Crystal  Space group  Case  Method  Energy of formation [eV/atom]  expt.
LiGe2N3  Cmc21  -  DFT (r2SCAN)  -0.38  -
HfCl4  P2/c  -  r2SCAN+rVV10  -2.17  formation enthalpy = -233.9 kcal/mol
Ca4P6N12Se  I-43m  -  DFT (r2SCAN)  -1.15  -
SrPd3O4  Pm-3n  -  r2SCAN+rVV10  -1.36  -
KNb2Se4  Pmm2  -  DFT (r2SCAN)  -1.21  -
Be3Te2IBr  I-42d  -  DFT (r2SCAN)  -0.63  -
DyNi2B2  C2/c  -  DFT (r2SCAN)  -0.61  -
LiBa3Tb8Pd4O20  P1  -  DFT (r2SCAN)  -2.85  -
BaMo(PO4)2  C2/m  -  DFT (r2SCAN)  -2.60  -
PbV6S8  P1  -  DFT (r2SCAN)  -1.19  -
CaNi4Al2  P42/mnm  -  DFT (r2SCAN)  -0.32  -
Cs2CuRhF6  P-3m1  -  DFT (r2SCAN)  -2.19  -
Ca4SiN4  P21/c  -  DFT (r2SCAN)  -1.26  -
Sr2SnO4  Pbam  -  DFT (r2SCAN)  -2.61  -
Rb2LiYCl6  I4/m  -  r2SCAN+rVV10  -2.48  -
Ta2Pt  P4/nmm  -  DFT (r2SCAN)  -0.47  -
HoRu3B2  P6/mmm  -  DFT (r2SCAN)  -0.52  -
AgTe  Fm-3m  -  DFT (r2SCAN)  -0.02  -
NaNi3O6  Cmcm  -  r2SCAN+U  -1.04  -
TlSc2InSe4  R-3m  no spin  r2SCAN+rVV10  -1.40  -
Zr4NbTe4  I4/m  -  DFT (r2SCAN)  -0.93  -
YRhSi3  I4mm  no spin  DFT (r2SCAN)  -0.80  -
Pa2NiIn4Te2  I4/mmm  -  DFT (r2SCAN)  -0.51  -
CsCl-type TiOs  -  -  DFT (PBE)  -0.70  -